DFT results

Task: estimate the r²SCAN result for monoclinic Na3Gd(BO3)2 (#14).
Answer: magnetic polarization J 0.57 T

Q: What does r²SCAN give for rhombohedral CaFe12B6 (#166)?
A: The magnetic polarization J is 1.54 T and the P(EF) is -31 %.

Task: estimate the r²SCAN+U+rVV10 result for tetragonal Fr2MnBr5 (#107).
Answer: magnetic polarization J 0.15 T

Q: What does r²SCAN+U give for triclinic TlCu2SnF8 (#2)?
A: The magnetic polarization J is 0.061 T and the P(EF) is -100 %.